Computed values

Zn2Sn2Sb3As (20-1) [C2, monoclinic] | r2SCAN+rVV10 | surface energy σ 0.72 J/m²
CaFe4Al8 [I4/mmm], (101) surface | r2SCAN | surface energy σ 1.70 J/m²
Ni(BF4)F (100) [C2/c, monoclinic] | r2SCAN+U | surface energy σ 0.35 J/m²
Ga7BN8 [Cm], (023) surface | r2SCAN | surface energy σ 1.70 J/m²
Mg2CdZnSe4 (102) [I-42m, tetragonal] | r2SCAN | surface energy σ 0.47 J/m²
HfRuGa (10-11) [P-62m, hexagonal] | r2SCAN | surface energy σ 2.26 J/m²
Ba6Mg23 (100) [Fm-3m, cubic] | r2SCAN | surface energy σ 0.58 J/m²
HgBeSi2N4 (121) [I-4, tetragonal] | r2SCAN (remark: may be polar) | surface energy σ 1.78 J/m²
La2NiP2 (11-28) [P63/mmc, hexagonal], no spin | r2SCAN | surface energy σ 1.09 J/m²
Cu2CdSnSeS3 (010) [Cm, monoclinic] | r2SCAN | surface energy σ 0.58 J/m²
HfZrTi2As2 (110) [I4mm, tetragonal] | r2SCAN | surface energy σ 1.84 J/m²
Ca3CoNb2O9 [P21/c], (001) surface | r2SCAN | surface energy σ 1.10 J/m²
InGa3N4 (210) [Pmn21, orthorhombic] | r2SCAN | surface energy σ 1.69 J/m²
Hf2RuAl3 (20-21) [P63/mmc, hexagonal] | r2SCAN | surface energy σ 1.96 J/m²
In5SnSb3Te [C2221], (111) surface | r2SCAN+rVV10 | surface energy σ 0.58 J/m²
Ba2Si3 [Cmcm], (010) surface | r2SCAN | surface energy σ 0.33 J/m²
LuZrGe4 (001) [Amm2, orthorhombic] | r2SCAN | surface energy σ 1.55 J/m²
HfVBr6 (11-20) [P-31m, trigonal] | r2SCAN+U | surface energy σ 0.03 J/m²
Zr4Zn2O [C2/m], (100) surface | PBEsol | surface energy σ 1.62 J/m²
Mn3Si [I-4], (001) surface | r2SCAN | surface energy σ 1.79 J/m²
HgZn3O4 (110) [Pmn21, orthorhombic] | r2SCAN | surface energy σ 0.87 J/m²
Cr2B [I4/mcm], (001) surface, no spin | r2SCAN | surface energy σ 3.85 J/m²
Tl2TiO3 (101) [Pnma, orthorhombic] | r2SCAN | surface energy σ 0.20 J/m²
Hf3P [P42/n], (211) surface | r2SCAN | surface energy σ 2.04 J/m²